Simulation summary

Within rev-vdW-DF2//r2SCAN+rVV10, the reaction Hf* + 4 F* + 4 Si(CH3)3(OCH3)(g) → Hf vacancy + Hf(OCH3)4(g) + 4 SiF(CH3)3(g) at a top Hf atom (originally bonded to 5 F and 1 O) on amorphous HfO2 with 6.7 F per nm² (1.19 nm² cell) (remark: r2SCAN+rVV10 missed its lab check on which materials etch; one patch of a glass that a learned potential made; the surface is metastable, as it has a lower form) is found to have an overall reaction energy per atom removed of 3.17 eV. a two-atom system of uncharged Sr and Ba in free space (lowest potential curve found, separated-atom asymptote set to zero) was studied in scalar-relativistic CCSD(T) (remark: not checked against measurements), where its interaction energy (0.35 Å apart) equals 8229.6 eV, its interaction energy (0.4 Å apart) equals 5635.9 eV, its interaction energy (0.45 Å apart) equals 4034.5 eV, its interaction energy (0.5 Å apart) equals 2998.2 eV, its interaction energy (0.6 Å apart) equals 1744.2 eV and its interaction energy (0.7 Å apart) equals 1032.3 eV.